DFT results

| crystal | space group | case | functional | remark | formation energy [eV] |
|---|---|---|---|---|---|
| Ga2O3 | P63/mmc | neutral Ar interstitial, 40-atom cell, O-rich | r2SCAN | - | 8.98 |
| Sc₆ZnSe₅ | C2/m, monoclinic | V_Se⁰ center (site 1 of 3), 36-atom host supercell, chemical potentials taken from the elemental phases | PET-OMat-S (machine-learned potential) | - | 3.87 |
| Pd₅In | R32, rhombohedral | V_Pd⁰ center (next to 3 In and 9 Pd), Pd-rich environment, 24 atoms per supercell | r2SCAN | - | 0.96 |
| Ta₄Cr₉ | R3̄m, rhombohedral | Cᵢ⁰ center, Cr-rich environment, 52 atoms per supercell | r2SCAN | - | 0.18 |
| SnSi7C2 | Cm | neutral Si vacancy (site 6 of 7), 30-atom cell, from the pure elements | optB88-vdW | doubtful: it includes the strain energy of another functional's geometry | 2.43 |
| MoO₃ | Pnna, orthorhombic | V_Mo⁰ center, O-rich environment, 32 atoms per supercell | PBEsol | - | 2.88 |
| Sc₅GaN₆ | Pmmm, orthorhombic | V_Sc⁰ center (site 2 of 3), 48-atom host supercell, chemical potentials taken from the elemental phases | PBEsol | - | 9.49 |
| In₅AlAs₆ | C2, monoclinic | V_In⁰ center (site 1 of 5), 36-atom host supercell, chemical potentials taken from the elemental phases | r2SCAN | - | 3.93 |
| ordered Hf₀.₅Ti₀.₅GeO₄ | Imm2, orthorhombic | V_O⁰ center (site 1 of 4), 24-atom host supercell, chemical potentials taken from the elemental phases | LDA | - | 5.03 |
| Ba₃ScZr₂O₉ | P3̄m1, trigonal | V_O⁰ center (next to 1 Sc and 1 Zr), 30-atom host supercell, chemical potentials taken from the elemental phases | PBEsol | - | 0.32 |
| CaCu6Sb4 | P3 | neutral Sb vacancy (9-fold site), 33-atom cell, from the pure elements | LDA | doubtful: it includes the strain energy of another functional's geometry | 1.48 |
| NbPd14Au | P4/mmm | neutral Nb-on-Pd antisite (site 2 of 5), 32-atom cell, from the pure elements | HSE06 | doubtful: it includes the strain energy of another functional's geometry | -1.72 |